According to transition-state theory on r²SCAN+rVV10, Mo(CO)6 adsorbed on a full inhibitor layer of trimethoxy(phenyl)silane (bound by SiPh(OMe)3 + H* → SiC8H11O2* + CH4O; 2.1 per nm²) on OH-terminated amorphous SiO2 (4.1 OH nm⁻²) (surface cell area 1.45 nm²) (remark: not checked against measurements; one patch of a glass that a learned potential made; the slab has a lower form; with estimated vibrations) has a Arrhenius activation energy of molecular desorption (250 °C) of 0.52 eV, a log10 of the prefactor of molecular desorption in s⁻¹ (250 °C) of 16.4, a log10 of the rate constant of molecular desorption in s⁻¹ (150 °C) of 10.2, a log10 of the rate constant of molecular desorption in s⁻¹ (250 °C) of 11.4 and a log10 of the rate constant of molecular desorption in s⁻¹ (350 °C) of 12.2.
At the transition-state theory on r²SCAN+rVV10 level, MoO2Cl2 adsorbed on a full inhibitor layer of 1,2,4-triazole (bound by triazole + NH2* → C2H2N3* + NH3; 3.4 per nm²), less one molecule per cell, on amorphous Si3N4 with 4.3×10¹⁴ cm⁻² NH2 and 4.3×10¹⁴ cm⁻² NH (surface cell area 1.16 nm²) (remark: not checked against measurements; one patch of a glass that a learned potential made; the slab has a lower form; with estimated vibrations) shows a Arrhenius activation energy of molecular desorption (400 °C) of 1.46 eV, a log10 of the prefactor of molecular desorption in s⁻¹ (400 °C) of 18.1, a log10 of the rate constant of molecular desorption in s⁻¹ (250 °C) of 4.0, a log10 of the rate constant of molecular desorption in s⁻¹ (400 °C) of 7.2 and a log10 of the rate constant of molecular desorption in s⁻¹ (550 °C) of 9.2.
At the transition-state theory on rev-vdW-DF2//r²SCAN+rVV10 level, bis(cyclopentadienyl)ruthenium adsorbed on a full inhibitor layer of bis(dimethylamino)dimethylsilane (bound by SiMe2(NMe2)2 → SiC6H17N2* + ½ H2; 1.9 per nm²) on Ru(0001) (clean surface) (surface cell area 1.57 nm²) (remark: not checked against measurements; with estimated vibrations) shows a Arrhenius activation energy of molecular desorption (250 °C) of 0.55 eV, a log10 of the rate constant of molecular desorption in s⁻¹ (150 °C) of 9.7, a log10 of the rate constant of molecular desorption in s⁻¹ (250 °C) of 11.0 and a log10 of the rate constant of molecular desorption in s⁻¹ (350 °C) of 11.9.